cubic potassium hexabromostannate(IV) in No. 225 ((001) plane strained biaxially by -0.75%) was studied in DFT (LDA), where its calculated VBM–CBM gap equals 0.75 eV. Within GLLB-SC, Ba2OI2 in No. 65 (-2% uniaxial deformation along [010]) is found to have a calculated VBM–CBM gap of 5.04 eV. graphane (CH) in No. 164 was studied in HSE06@PBE, where its calculated VBM–CBM gap equals 4.78 eV. Within GW (G0W0 from LDA), ScInN2 in P4/mmm (+1.5% uniaxial strain along [001]) is found to have a calculated VBM–CBM gap of 1.30 eV. Ni2AgCuAl2 in Amm2 was studied in TPSS, where its calculated VBM–CBM gap equals 0.00 eV. An atomically thin sheet of chromium germanium tritelluride (CrGeTe3) was studied in HSE03, where its calculated VBM–CBM gap equals 0.85 eV. Within HSEsol, InGaS2 in P63mc (on the lattice of InGaSe2) is found to have a calculated VBM–CBM gap of 1.25 eV. Within HSE06@PBE, Ba2Ta2O7 in No. 74 is found to have a calculated VBM–CBM gap of 4.80 eV.